Calculated properties

When an O atom (neighbours Ga at 1.84 Å (which has 4 O), Ga at 1.84 Å (4 O), Ga at 1.87 Å (4 O); 3.92 Å from the defect) at an O vacancy holding one H (charge +1; as H on metal; the missing O was bonded to 2 Ga and 1 Zn; nearest metals Ga at 1.8 Å, Zn at 2.1 Å, Ga at 2.7 Å, Ga at 3.6 Å and Ga at 3.6 Å) in amorphous ternary oxide containing gallium and zinc in a mole ratio of 2 to 1 is calculated with HSE06 ΔSCF on r²SCAN geometries (remark: not checked against measurements; a learned potential made the glass; without the cell's charged background, about 0.2 eV higher per unit of positive charge), the core-level O 1s binding-energy shift (relative to its element's mean in the defect-free film) is 0.84 eV.

We ran r²SCAN ΔSCF on r²SCAN+rVV10 geometries on an O atom (bonded to H and C, and to 2 Ta of the surface) of intact adsorbed hexafluoroacetylacetone (enol) on uncovered (110) face of tantalum (adsorbed at an areal density of 0.81/nm²) (remark: not checked against measurements) and found that its core-level O 1s binding-energy shift (relative to O bonded to H and C in gaseous Hhfac, after adding the adsorbate-free surface's work function) is -1.28 eV, its initial-state part of the O 1s shift (relative to O bonded to H and C in gaseous Hhfac, after adding the adsorbate-free surface's work function) is 1.46 eV and its final-state (screening) part of the O 1s shift (relative to O bonded to H and C in gaseous Hhfac, after adding the adsorbate-free surface's work function) is -2.74 eV.

We ran PBEsol ΔSCF on r²SCAN+rVV10 geometries on an O atom (in C5H2F6O2; bonded to H and C; donating an H bond to O) of reacted hexafluoroacetylacetone (enol) (inserted into a surface Ge-Si bond) on Si0.5Ge0.5(100), with OH on each dimer's Si and H on its Ge, on alternate sides of the row (coverage 0.82 per nm²) (remark: not checked against measurements; one random arrangement of the alloy; other products may be lower) and found that its core-level O 1s binding-energy shift (relative to O bonded to H and C in gaseous Hhfac) is -2.62 eV.

When an O atom (bonded to C, and to Cu of the surface) of intact adsorbed acetic acid on Cu2O(111) (clean surface) (adsorbed at an areal density of 0.81/nm²) is calculated with HSE06 ΔSCF on r²SCAN+rVV10 geometries (remark: not checked against measurements; another termination may be more stable; the surface is metastable, as it has a lower form; includes a rearrangement of the slab), the core-level O 1s binding-energy shift (relative to O bonded to C in gaseous AcOH) is -0.15 eV.

We ran PBEsol ΔSCF on r²SCAN geometries on Zr on La's site next to interstitial H in hexagonal La2O3 in P-3m1 (charge -2, atom: O with 1 Zr at 2.13 Å and 4 La at 2.73 to 2.75 Å, 2.1 Å from the defect) (remark: such values missed their lab check) and found that its core-level O 1s binding-energy shift (relative to the same site in the perfect crystal) is 0.30 eV and its core-level O 1s binding-energy shift (relative to the mean over O's sites in the perfect crystal) is 0.04 eV.

We ran r²SCAN ΔSCF on a pair made of a Si-on-Hf antisite defect and a Si-on-Hf antisite defect in tetragonal HfSiO4 in I41/amd, No. 141 (charge 0, atom: O with 1 Si at 1.60 Å and 1 Hf at 2.10 Å, 2.7 Å from the defect) (remark: such values missed their lab check) and found that its core-level O 1s binding-energy shift (relative to the perfect crystal) is -1.30 eV, its initial-state part of the O 1s shift (relative to the perfect crystal) is -1.29 eV and its final-state (screening) part of the O 1s shift (relative to the perfect crystal) is -0.01 eV.

When a hydroxyl's O at interstitial H (charge +1) in a-In–Ga–Zn–O with cation ratio In:Ga:Zn = 2:1:3 is calculated with r²SCAN ΔSCF (remark: a learned potential made the glass; without the cell's charged background, about 0.2 eV higher per unit of positive charge; some sites include a lasting rearrangement of the glass), the core-level O 1s binding-energy shift (relative to its element's mean in the defect-free film, mean over 29 sites) is 1.40 eV, the core-level O 1s binding-energy shift (relative to its element's mean in the defect-free film, lowest of 29 sites) is 0.53 eV, the core-level O 1s binding-energy shift (relative to its element's mean in the defect-free film, highest of 29 sites) is 2.23 eV, the core-level O 1s binding-energy shift (relative to its element's mean in the defect-free film, mean over the 8 sites where it's bonded to 2 In and 1 Zn) is 1.25 eV, the core-level O 1s binding-energy shift (relative to its element's mean in the defect-free film, mean over the 3 sites where it's bonded to 3 In) is 1.58 eV and the core-level O 1s binding-energy shift (relative to its element's mean in the defect-free film, mean over the 5 sites where it's bonded to 1 In, 1 Ga and 1 Zn) is 1.66 eV.

When an O atom (in C2H6OSSb; bonded to C and Sb; accepting an H bond from O) of the adsorbed product of the step O-Sb(OEt)2* + H2S → O-Sb(OEt)(SH)* + EtOH (earlier: Sb(OEt)3 binds at O-H and loses OEt as EtOH) on α-cristobalite SiO2(101) slab with single (Q3) silanols at a coverage of 4.9 nm⁻² (adsorbed at an areal density of 0.61/nm²) is calculated with r²SCAN ΔSCF on r²SCAN+rVV10 geometries (remark: not checked against measurements; the product may have lower forms; less sure, as electrons probably drifted into a level that the hole pulls down), the core-level O 1s binding-energy shift (relative to O bonded to C and Sb in gaseous Sb(OEt)3) is 0.32 eV and the final-state (screening) part of the O 1s shift (relative to O bonded to C and Sb in gaseous Sb(OEt)3) is -0.69 eV.

When an O atom (bonded to 3 Hf at 2.00 to 2.14 Å; 2.7 Å from the defect's centre; 4.3 Å into the monoclinic HfO2(001) from the electrode's outer plane) at Mg on Hf's site (2.9 Å into the monoclinic HfO2(001) from the electrode's outer plane) in a stack of monoclinic HfO2(001) slab confined between the (001) faces of two Ti3AlC electrodes is calculated with PBEsol ΔSCF on r²SCAN geometries (remark: atoms' shifts narrowly missed their lab check; one small model of the interface; the stack's own moments are left out), the core-level O 1s binding-energy shift (relative to the same atom without the defect) is -0.57 eV, the initial-state part of the O 1s shift (relative to the same atom without the defect) is -0.65 eV and the final-state (screening) part of the O 1s shift (relative to the same atom without the defect) is 0.08 eV.

When an O atom (neighbours Ga at 1.86 Å (which has 4 O), In at 2.13 Å (4 O), In at 2.19 Å (5 O); 1.49 Å from the defect) at an O vacancy (charge +2; the missing O was bonded to 2 In and 1 Ga; nearest metals Ga at 1.8 Å, In at 2.4 Å, In at 2.6 Å, Zn at 3.2 Å and In at 3.5 Å) in a-In–Ga–Zn–O with cation ratio In:Ga:Zn = 5:1:6 is calculated with HSE06 ΔSCF on r²SCAN geometries (remark: not checked against measurements; a learned potential made the glass; without the cell's charged background, about 0.2 eV higher per unit of positive charge), the core-level O 1s binding-energy shift (relative to its element's mean in the defect-free film) is 0.65 eV.

We ran r²SCAN ΔSCF on the O atom (of those within 4 Å) whose 1s level changes most at an O vacancy holding one H (charge -1; with two electrons trapped on metals) in amorphous Ga-Zn oxide (Ga:Zn = 1:1) (remark: not checked against measurements; a learned potential made the glass; without the cell's charged background, about 0.2 eV higher per unit of positive charge; some sites may ionize in a larger cell; some sites aren't minima in HSE06; some sites include a lasting rearrangement of the glass) and found that its core-level O 1s binding-energy shift (relative to its element's mean in the defect-free film, mean over the 7 sites where it's bonded to 1 Ga and 2 Zn) is -0.52 eV.

We ran r²SCAN ΔSCF on an O atom (neighbours Ga at 1.80 Å (which has 4 O), Zn at 1.88 Å (4 O), Zn at 2.03 Å (5 O); 2.35 Å from the defect) at interstitial H (charge -1; as H on metal; nearest metals Ga at 1.6 Å, Zn at 1.7 Å, Zn at 2.8 Å, Ga at 3.1 Å and Zn at 3.4 Å) in amorphous Ga-Zn oxide (Ga:Zn = 1:2) (remark: not checked against measurements; a learned potential made the glass; usually not the lowest form at this charge; includes a lasting rearrangement of the glass; without the cell's charged background, about 0.2 eV higher per unit of positive charge) and found that its core-level O 1s binding-energy shift (relative to its element's mean in the defect-free film) is -0.58 eV.

When an O atom (of a hydroxyl; neighbours Ga at 2.02 Å (which has 5 O), Ga at 2.04 Å (5 O); H at 0.967 Å; 0.97 Å from the defect) at interstitial H (charge -1; as a hydroxyl; nearest metals Ga at 2.4 Å, Ga at 2.5 Å, Ga at 2.9 Å, Ga at 3.0 Å and Ga at 3.2 Å) in amorphous Ga-Zn oxide (Ga:Zn = 5:1) is calculated with LAK ΔSCF on r²SCAN geometries (remark: a learned potential made the glass; metals trap two of the electrons; includes a lasting rearrangement of the glass; without the cell's charged background, about 0.2 eV higher per unit of positive charge), the core-level O 1s binding-energy shift (relative to its element's mean in the defect-free film) is 0.55 eV.

When a Hf atom occupying a Ge lattice site in α-quartz GeO2 (charge 0, atom: O with 1 Ge at 1.73 Å and 1 Hf at 1.94 Å, 1.9 Å from the defect) is calculated with HSE06 ΔSCF on r²SCAN geometries (remark: such values missed their lab check), the core-level O 1s binding-energy shift (relative to the perfect crystal) is -0.70 eV.

We ran LAK ΔSCF on r²SCAN geometries on an O atom (neighbours Ga at 1.86 Å (which has 4 O), In at 2.13 Å (5 O), In at 2.14 Å (6 O); 3.25 Å from the defect) at an O vacancy (charge +2; the missing O was bonded to 2 In and 1 Ga; nearest metals In at 2.1 Å, In at 2.4 Å, Ga at 2.8 Å, Ga at 3.1 Å and Zn at 3.3 Å) in a-In–Ga–Zn–O with cation ratio In:Ga:Zn = 2:3:1 (remark: not checked against measurements; a learned potential made the glass; includes a lasting rearrangement of the glass; without the cell's charged background, about 0.2 eV higher per unit of positive charge) and found that its core-level O 1s binding-energy shift (relative to its element's mean in the defect-free film) is -0.44 eV.

We ran PBEsol ΔSCF on HSE06 geometries on an O atom (bonded to 2 Si at 1.61 Å with an angle of 146°; 3.5 Å from the defect's centre; 5.0 Å into the amorphous SiO2 from the interface) at an O vacancy (charge 0; 3.4 Å into the amorphous SiO2 from the interface) in a stack of SiO2 on Si0.75Ge0.25(110) biaxially strained to the Si lattice constant (remark: atoms' shifts narrowly missed their lab check; one small model of the interface) and found that its core-level O 1s binding-energy shift (relative to the same atom without the defect) is -0.10 eV, its initial-state part of the O 1s shift (relative to the same atom without the defect) is -0.10 eV and its final-state (screening) part of the O 1s shift (relative to the same atom without the defect) is 0.00 eV.

We ran HSE06 ΔSCF on an O atom (bonded to 1 Al at 1.81 Å, 1 Ga at 1.82 Å and 1 In at 2.24 Å; 1.9 Å from the defect's centre; 0.6 Å into the amorphous InGa3Zn2O8 from the interface) at an O vacancy (charge +2; 0.2 Å into the amorphous InGa3Zn2O8 from the interface) in a stack of amorphous Al2O3 on amorphous InGa3Zn2O8 (remark: atoms' shifts narrowly missed their lab check; one small model of the interface; includes a wider rearrangement of the stack) and found that its core-level O 1s binding-energy shift (relative to the same atom without the defect) is 0.29 eV.

When an O atom (neighbours Ga at 1.82 Å (which has 4 O), Ga at 1.85 Å (4 O), Zn at 1.97 Å (4 O)) in a-In–Ga–Zn–O with cation ratio In:Ga:Zn = 1:2:1 (defect-free, melt-quenched sample 5) is calculated with r²SCAN ΔSCF (remark: not checked against measurements; a learned potential made the glass), the core-level O 1s binding-energy shift (relative to its element's mean in the defect-free film) is 0.01 eV.

When an O atom (bonded to H and C, and to Mg of the surface; donating an H bond to O) of intact adsorbed iPrOH on MgO(100) (clean surface) (adsorbed at an areal density of 0.71/nm²) is calculated with HSE06 ΔSCF on r²SCAN+rVV10 geometries (remark: not checked against measurements), the core-level O 1s binding-energy shift (relative to O bonded to H and C in gaseous iPrOH) is -1.39 eV.

When an Ag atom occupying a Hf lattice site in HfZrO4 (hafnium zirconium oxide) in Pc, No. 7 (polar orthorhombic phase, Hf and Zr in alternate (001) planes, charge -1, atom: O with 1 Ag at 2.02 Å, 1 Hf at 2.14 Å and 1 Zr at 2.17 Å, 2.0 Å from the defect) is calculated with PBEsol ΔSCF on r²SCAN geometries (remark: such values missed their lab check; less sure, as charge may have moved towards the hole), the core-level O 1s binding-energy shift (relative to the same site in the perfect crystal) is -0.28 eV and the core-level O 1s binding-energy shift (relative to the mean over O's sites in the perfect crystal) is -0.51 eV.

We ran r²SCAN ΔSCF on an O atom (neighbours Zn at 2.00 Å (which has 4 O), Zn at 2.01 Å (4 O), Zn at 2.05 Å (4 O), Zn at 2.06 Å (4 O); 2.86 Å from the defect) at an O vacancy (charge +2; the missing O was bonded to 1 Ga and 3 Zn; nearest metals Zn at 2.2 Å, Zn at 2.4 Å, Zn at 2.8 Å, Ga at 2.9 Å and Ga at 3.1 Å) in amorphous ternary oxide containing gallium and zinc in a mole ratio of 1 to 5 (remark: not checked against measurements; a learned potential made the glass; includes a lasting rearrangement of the glass; without the cell's charged background, about 0.2 eV higher per unit of positive charge) and found that its core-level O 1s binding-energy shift (relative to its element's mean in the defect-free film) is -0.03 eV.

We ran PBEsol ΔSCF on r²SCAN geometries on a pair made of an O atom occupying a C lattice site and a Sc atom occupying a Si lattice site in 4H-SiC (4H polytype, charge -1, on the C site with 4 Si at 1.88 to 1.90 Å and the Si site with 4 C at 1.88 to 1.89 Å, atom: O with 2 Si at 1.67 to 1.68 Å and 1 Sc at 2.11 Å, part of the defect) (remark: such values missed their lab check) and found that its core-level O 1s binding-energy shift (relative to O on C's site at charge +2) is -2.66 eV.

When the O atom (of those within 4 Å) whose 1s level changes most at an O vacancy (charge +2) in a-In–Ga–Zn–O with cation ratio In:Ga:Zn = 1:1:4 is calculated with LAK ΔSCF on r²SCAN geometries (remark: not checked against measurements; a learned potential made the glass; without the cell's charged background, about 0.2 eV higher per unit of positive charge; some sites include a lasting rearrangement of the glass), the core-level O 1s binding-energy shift (relative to its element's mean in the defect-free film, mean over 24 sites) is 0.40 eV, the core-level O 1s binding-energy shift (relative to its element's mean in the defect-free film, lowest of 24 sites) is -0.69 eV, the core-level O 1s binding-energy shift (relative to its element's mean in the defect-free film, highest of 24 sites) is 1.31 eV, the core-level O 1s binding-energy shift (relative to its element's mean in the defect-free film, mean over the 4 sites where it's bonded to 1 Ga and 3 Zn) is 0.62 eV, the core-level O 1s binding-energy shift (relative to its element's mean in the defect-free film, mean over the 5 sites where it's bonded to 1 In, 1 Ga and 1 Zn) is 0.23 eV and the core-level O 1s binding-energy shift (relative to its element's mean in the defect-free film, mean over the 4 sites where it's bonded to 4 Zn) is 0.33 eV.

When an O atom (bonded to 2 Si at 1.64 Å with an angle of 122°; 6.2 Å from the defect's centre; 3.8 Å into the amorphous SiO2 from the interface) at interstitial H (charge +1; 0.1 Å into the amorphous SiO2 from the interface) in a stack of nitrided SiO2 layer on (11-20)-oriented 4H-SiC is calculated with r²SCAN ΔSCF on HSE06 geometries (remark: atoms' shifts narrowly missed their lab check; one small model of the interface), the core-level O 1s binding-energy shift (relative to the same atom without the defect) is 0.35 eV.

We ran PBEsol ΔSCF on r²SCAN+rVV10 geometries on an O atom (bonded to C and Ti) of intact adsorbed Ti(OMe)4 on bare CoSi2(111), ending in a Si-Co-Si trilayer (coverage 0.91 per nm²) (remark: not checked against measurements; the hole is probably overscreened in this small cell) and found that its core-level O 1s binding-energy shift (relative to O bonded to C and Ti in gaseous Ti(OMe)4, after adding the adsorbate-free surface's work function) is -0.07 eV.

When an O atom (in ClMoO2; bonded to Mo; accepting an H bond from O) of the adsorbed product of the step O-H* + MoO2Cl2 → O-MoO2Cl* + HCl on hydroxylated anatase TiO2(001), with 4.7 terminal OH per nm² (coverage 0.78 per nm²) is calculated with PBEsol ΔSCF on r²SCAN+rVV10 geometries (remark: its lab check passed, but had no case like this; the real surface's full reconstruction is left out; the product may have lower forms), the core-level O 1s binding-energy shift (relative to the substrate's own line) is 1.05 eV.

When an O atom (of a hydroxyl; neighbours Zn at 2.09 Å (which has 4 O), In at 2.13 Å (5 O), Zn at 2.22 Å (5 O); H at 1.041 Å; 1.04 Å from the defect) at interstitial H (charge -1; as a hydroxyl; nearest metals Zn at 2.4 Å, Ga at 2.5 Å, In at 2.6 Å, Zn at 2.7 Å and Zn at 2.7 Å) in amorphous In-Ga-Zn oxide (In:Ga:Zn = 1:4:1) is calculated with HSE06 ΔSCF on r²SCAN geometries (remark: a learned potential made the glass; it may ionize in a larger cell; metals trap two of the electrons, and in HSE06 such forms are almost never as stable as charge +1; without the cell's charged background, about 0.2 eV higher per unit of positive charge), the core-level O 1s binding-energy shift (relative to its element's mean in the defect-free film) is -0.32 eV.

When an O atom (bonded to 5 Hf at 2.13 to 2.79 Å; 2.3 Å from the defect's centre; 6.1 Å into the amorphous HfO2 from the other interface) at an O vacancy (charge +2; 6.1 Å into the amorphous HfO2 from the interface) in a stack of monolayer MoS2 capped with amorphous HfO2 is calculated with PBEsol ΔSCF on HSE06+D3(BJ) geometries (remark: atoms' shifts narrowly missed their lab check; one small model of the interface; includes a wider rearrangement of the stack), the core-level O 1s binding-energy shift (relative to the same atom without the defect) is 0.40 eV, the initial-state part of the O 1s shift (relative to the same atom without the defect) is 0.52 eV and the final-state (screening) part of the O 1s shift (relative to the same atom without the defect) is -0.12 eV.

When an O atom (bonded to C and Al) of intact adsorbed Al(OMe)3 on uncovered (111) face of copper (adsorbed at an areal density of 1.14/nm²) is calculated with r²SCAN ΔSCF on r²SCAN+rVV10 geometries (remark: not checked against measurements), the core-level O 1s binding-energy shift (relative to O bonded to C and Al in gaseous Al(OMe)3, after adding the adsorbate-free surface's work function) is -1.91 eV, the initial-state part of the O 1s shift (relative to O bonded to C and Al in gaseous Al(OMe)3, after adding the adsorbate-free surface's work function) is 0.21 eV and the final-state (screening) part of the O 1s shift (relative to O bonded to C and Al in gaseous Al(OMe)3, after adding the adsorbate-free surface's work function) is -2.12 eV.

We ran PBEsol ΔSCF on HSE06 geometries on an O atom (bonded to 2 Si at 1.61 to 1.62 Å with an angle of 163°; 2.7 Å from the defect's centre; 0.6 Å into the amorphous Si4O5N2 from the interface) at a regular Si-Si bond with added O (charge 0; 0.9 Å into the Si from the interface) in a stack of Si4O5N2-on-silicon system with (001) substrate orientation (remark: atoms' shifts narrowly missed their lab check; one small model of the interface) and found that its core-level O 1s binding-energy shift (relative to the mean line inside the amorphous Si4O5N2 without the defect) is -0.72 eV, its initial-state part of the O 1s shift (relative to the mean line inside the amorphous Si4O5N2 without the defect) is -0.07 eV and its final-state (screening) part of the O 1s shift (relative to the mean line inside the amorphous Si4O5N2 without the defect) is -0.65 eV.

When an O atom (of a hydroxyl; neighbours Ga at 1.82 Å (which has 4 O), Ga at 2.04 Å (4 O); H at 0.979 Å; 0.98 Å from the defect) at interstitial H (charge -1; as a hydroxyl; nearest metals Ga at 2.4 Å, Ga at 2.6 Å, Ga at 3.0 Å, Ga at 3.4 Å and Ga at 3.4 Å) in amorphous form of Ga2O3 is calculated with LAK ΔSCF on r²SCAN geometries (remark: a learned potential made the glass; metals trap two of the electrons; includes a lasting rearrangement of the glass; without the cell's charged background, about 0.2 eV higher per unit of positive charge), the core-level O 1s binding-energy shift (relative to its element's mean in the defect-free film) is 1.10 eV.

When an O atom (bonded to H and C; donating an H bond to O) of intact adsorbed hexafluoroacetylacetone (enol) on amorphous Si2N2O with surface densities of 1.7 NH2, 3.4 OH and 3.4 NH per nm² (adsorbed at an areal density of 0.85/nm²) is calculated with r²SCAN ΔSCF on r²SCAN+rVV10 geometries (remark: not checked against measurements; one small patch, and a learned potential made the glass; the surface is metastable, as it has a lower form; at best metastable, as a reacted form is lower), the core-level O 1s binding-energy shift (relative to O bonded to H and C in gaseous Hhfac) is -2.64 eV, the initial-state part of the O 1s shift (relative to O bonded to H and C in gaseous Hhfac) is -1.73 eV and the final-state (screening) part of the O 1s shift (relative to O bonded to H and C in gaseous Hhfac) is -0.91 eV.